When holes in Cs3BAs2 (space group C2/c) is calculated with r2SCAN + spin-orbit coupling, the absolute Seebeck coefficient S(T = 300 K) at doping level N = 1e+18 cm⁻³ is 692 μV/K, the absolute Seebeck coefficient S(T = 300 K) at doping level N = 1e+19 cm⁻³ is 494 μV/K, the absolute Seebeck coefficient S(T = 300 K) at doping level N = 1e+20 cm⁻³ is 298 μV/K and the absolute Seebeck coefficient S(T = 300 K) at doping level N = 1e+21 cm⁻³ is 109 μV/K.